{"compound": "a-HfO2 slab with 6.7 surface OH per nm²", "system": "tris(methylcyclopentadienyl)yttrium adsorbed on a full inhibitor layer of butanethiol (bound by BuSH + OH* → C4H9S* + H2O; 3.3 per nm²), surface cell area 1.19 nm², p = 10 Pa", "method": "transition-state theory on r2SCAN+rVV10", "remark": "not checked against measurements; crowded by its periodic images; one patch of a glass that a learned potential made; with estimated vibrations", "log10 of the equilibrium fractional coverage by the intact molecule at 250 °C, ignoring reactions": -6.3}
{"compound": "pristine (100) surface of TiN", "system": "reaction Mo(CO)6 → Mo(CO)5* + CO* at a full inhibitor layer of hexafluoroacetylacetone (enol) (bound by Hhfac → C5HO2F6* + ½ H2; 2.8 per nm²), less one molecule per cell,, surface cell area 1.78 nm², p = 10 Pa", "method": "transition-state theory on r2SCAN+rVV10", "remark": "not checked against measurements; its electronic state is in doubt; the product can fall back, so it assumes a further step that takes 1 s; with estimated vibrations", "common logarithm of the net per-site reaction rate in s⁻¹ at 150 °C, competition from other reactions ignored": -15.8, "common logarithm of the net per-site reaction rate in s⁻¹ at 250 °C, competition from other reactions ignored": -15.8, "common logarithm of the net per-site reaction rate in s⁻¹ at 350 °C, competition from other reactions ignored": -15.8}
{"compound": "β-Si3N4(0001) with Cl and NH coverages of 6.0 and 6.0 nm⁻²", "system": "(cyclopentadienyl)tris(dimethylamido)hafnium adsorbed, 1.50 nm² supercell", "method": "optB88-vdW//r2SCAN+rVV10", "remark": "not checked against measurements", "adsorption energy of the intact molecule, negative when bound [eV]": -0.80}
{"compound": "amorphous WO3 with 4.1 OH per nm² (a model of tungsten's native oxide)", "system": "reaction O-[C6H11]* + MoCl5 → O-MoCl4* + [C6H11]Cl at a full inhibitor layer of 3-hexyne (bound by hexyne + H* → C6H11*; 2.7 per nm²), less one molecule per cell,, 1.46 nm² cell", "method": "optB88-vdW//r2SCAN+rVV10", "remark": "not checked against measurements; a higher saddle may lie on the way; from a constrained structure, not a true saddle; may be too low, as electrons probably enter the slab's coarsely sampled conduction band; one patch of a glass that a learned potential made", "energy of the transition state with respect to the separated reactants [eV]": 2.10, "reaction barrier from the adsorbed state [eV]": 3.14}
{"compound": "methyl-terminated amorphous SiO2 with residual OH (2.8 Si-CH3 and 1.4 OH per nm²), a model of SiOCH", "system": "reaction [C7H18NO2Si]* + Ru(tmm)(CO)3 → [C7H18NO2Si]Ru(tmm)(CO)2* + CO (Ru(tmm)(CO)3 = tricarbonyl(trimethylenemethane)ruthenium) at a full inhibitor layer of (3-aminopropyl)triethoxysilane (bound by APTES + H* → SiC7H18NO2* + C2H6O; 0.7 per nm²), surface cell area 1.45 nm², p = 10 Pa", "method": "transition-state theory on r2SCAN+rVV10", "remark": "not checked against measurements; an unconfirmed saddle; one patch of a glass that a learned potential made; the slab may have a lower form; with estimated vibrations", "activation energy of the reaction from the adsorbed state, from the local Arrhenius slope at 250 °C [eV]": 1.82, "log10(A / s⁻¹) for the reaction from the adsorbed state at 250 °C": 13.1, "log10 k_fwd (k_fwd in s⁻¹, adsorbed reactant) at 250 °C": -4.4, "log kb (base 10, backward reaction, s⁻¹) at 250 °C": 3.7, "log10 γ (γ = reaction probability per collision) at 250 °C": -16.8}
{"compound": "clean Cu(111)", "system": "reaction C2H2N3* + H2O → triazole + OH* at a full inhibitor layer of 1,2,4-triazole (bound by triazole → C2H2N3* + ½ H2; 5.4 per nm²), surface cell area 1.48 nm², p = 10 Pa", "method": "transition-state theory on rev-vdW-DF2//r2SCAN+rVV10", "remark": "r2SCAN+rVV10 missed its lab check on layers' densities and losses; an upper limit; from a constrained structure, not a true saddle; includes a rearrangement of the surface; other bonds change too; with estimated vibrations", "activation energy of the reaction from the adsorbed state, from the local Arrhenius slope at 250 °C [eV]": 0.26, "log10 k_fwd (k_fwd in s⁻¹, adsorbed reactant) at 250 °C": 12.9}
{"compound": "Si(100)-(2×1), with one H on each dimer atom, carrying the product of Ru(dmbd)(CO)3 → Ru(dmbd)(CO)2* + CO", "system": "H2 adsorbed, 1.18 nm² supercell", "method": "transition-state theory on HSE06-D3(BJ)//r2SCAN+rVV10", "remark": "not checked against measurements", "activation energy for molecular desorption from the Arrhenius equation at 250 °C [eV]": 0.01, "log10 of the first-order rate constant for molecular desorption in s⁻¹ at 150 °C": 12.5, "log10 of the first-order rate constant for molecular desorption in s⁻¹ at 250 °C": 12.5, "log10 of the first-order rate constant for molecular desorption in s⁻¹ at 350 °C": 12.5, "log10 of the first-order rate constant for molecular desorption in s⁻¹ at 450 °C": 12.5}
{"compound": "Co native oxide surface model: wurtzite CoO(0001), 5.7 OH/nm², all bridging", "system": "HfCl4 adsorbed on a full inhibitor layer of butylphosphonic acid (bound by BuPO3H2 → PC4H10O3* + H*; 2.8 per nm²), less one molecule per cell,, 1.40 nm² supercell", "method": "HSE06-D3(BJ)//r2SCAN+rVV10", "remark": "not checked against measurements; includes a rearrangement of the surface", "adsorption energy of the intact molecule, negative when bound [eV]": -3.27}
{"compound": "a-Al2O3 slab with 7.2 surface OH per nm²", "system": "reaction C4H11O3Si* + H2 → Si(nBu)(OH)3 + H* at a full inhibitor layer of butyltrihydroxysilane (bound by Si(nBu)(OH)3 + OH* → SiC4H11O3* + H2O; 3.6 per nm²), surface cell area 1.11 nm², p = 10 Pa", "method": "transition-state theory on optB88-vdW//r2SCAN+rVV10", "remark": "r2SCAN+rVV10 missed its lab check on layers' densities and losses; one patch of a glass that a learned potential made; the slab has a lower form", "common logarithm of the net per-site reaction rate in s⁻¹ at 150 °C, competition from other reactions ignored": -28.1, "common logarithm of the net per-site reaction rate in s⁻¹ at 250 °C, competition from other reactions ignored": -20.8, "common logarithm of the net per-site reaction rate in s⁻¹ at 350 °C, competition from other reactions ignored": -16.7, "common logarithm of the net per-site reaction rate in s⁻¹ at 450 °C, competition from other reactions ignored": -14.1}
{"compound": "bare W(110)", "system": "reaction C7H18NO2Si* → C3H8N* + C4H10O2Si* at a full inhibitor layer of (3-aminopropyl)triethoxysilane (bound by APTES → SiC7H18NO2* + C2H5O*; 1.3 per nm²), 1.48 nm² cell", "method": "RPBE//r2SCAN+rVV10", "remark": "r2SCAN+rVV10 missed its lab check on layers' densities and losses", "activation barrier [eV]": 0.67}
{"compound": "Si0.5Ge0.5(100)-2×1 surface with one hydrogen atom bonded to each end of every dimer", "system": "reaction Si-H* + Si3H8 → Si-SiH(SiH3)2* + H2, surface cell area 1.22 nm², p = 10 Pa", "method": "transition-state theory on optB88-vdW//r2SCAN+rVV10", "remark": "r2SCAN+rVV10 missed its lab check on sticking probabilities; one random arrangement of the alloy; with estimated vibrations", "common logarithm of the net per-site reaction rate in s⁻¹ at 150 °C, competition from other reactions ignored": -16.7, "common logarithm of the net per-site reaction rate in s⁻¹ at 250 °C, competition from other reactions ignored": -13.5, "common logarithm of the net per-site reaction rate in s⁻¹ at 350 °C, competition from other reactions ignored": -11.3, "common logarithm of the net per-site reaction rate in s⁻¹ at 450 °C, competition from other reactions ignored": -9.7}
{"compound": "bare Mo(110)", "system": "reaction MoO2Cl2 → MoO2Cl2* (between the inhibitors) at a full inhibitor layer of octylphosphonic acid (bound by OctPO3H2 → PC8H18O3* + ½ H2; 5.9 per nm²), less one molecule per cell,, 1.54 nm² cell, gas at 10 Pa", "method": "transition-state theory on optB88-vdW//r2SCAN+rVV10", "remark": "not checked against measurements; a product has no bond to the surface, and might desorb; from a constrained structure, not a true saddle; other bonds change too; the reference layer relaxed to a lower form; the top may be a constrained point on the way into the layer; with estimated vibrations", "common logarithm of the net per-site reaction rate in s⁻¹ at 250 °C, competition from other reactions ignored": -6.0, "common logarithm of the net per-site reaction rate in s⁻¹ at 400 °C, competition from other reactions ignored": -4.8, "common logarithm of the net per-site reaction rate in s⁻¹ at 550 °C, competition from other reactions ignored": -4.0}
{"compound": "clean Ru(0001)", "system": "reaction Ru(EtCp)2 → C14H17Ru* + H* (by C-H scission; Ru(EtCp)2 = bis(ethylcyclopentadienyl)ruthenium) at a full inhibitor layer of (diethylamino)trimethylsilane (bound by SiMe3(NEt2) → SiC7H18N* + ½ H2; 1.9 per nm²), surface cell area 1.57 nm², p = 10 Pa", "method": "transition-state theory on rev-vdW-DF2//r2SCAN+rVV10", "remark": "not checked against measurements; assumes that the H is carried off; the inhibitors move aside, over an unknown barrier; with estimated vibrations", "common logarithm of the net per-site reaction rate in s⁻¹ at 150 °C, competition from other reactions ignored": -6.8, "common logarithm of the net per-site reaction rate in s⁻¹ at 250 °C, competition from other reactions ignored": -5.8, "common logarithm of the net per-site reaction rate in s⁻¹ at 350 °C, competition from other reactions ignored": -5.1}
{"compound": "clean Rh(111)", "system": "reaction Ru(EtCp)2 → Ru(EtCp)* + EtCp* (Ru(EtCp)2 = bis(ethylcyclopentadienyl)ruthenium) at a full inhibitor layer of aniline (bound by aniline → C6H6N* + ½ H2; 3.0 per nm²), surface cell area 0.99 nm², p = 10 Pa", "method": "transition-state theory on optB88-vdW//r2SCAN+rVV10", "remark": "not checked against measurements; an unconfirmed saddle; crowded by its periodic images; its electronic state is in doubt; r2SCAN+rVV10's magnetism here may be an artefact; the inhibitors move aside, over an unknown barrier; with estimated vibrations", "log10 k_fwd (k_fwd in s⁻¹, adsorbed reactant) at 250 °C": -23.7}